Crystal & System & Functional & Remark & C_Q (e²qQ/h) of ¹⁷O [MHz] & Asymmetry η$_{Q}$ of the quadrupole coupling tensor \\
\hline
underdense amorphous InGaZnO$_{4}$ of density 4.75 g/cm³ & O atom (bonded to 1 In and 2 Ga; 2.74 Å from the defect) at an O vacancy holding two H (charge 0; as two H on metals; the missing O was bonded to 1 Ga and 2 Zn; nearest metals Ga at 1.8 Å, Zn at 2.0 Å, Zn at 2.8 Å, In at 2.9 Å and Ga at 3.7 Å) & r2SCAN & such values missed their lab check; a learned potential made the glass & 4.60 & 0.32 \\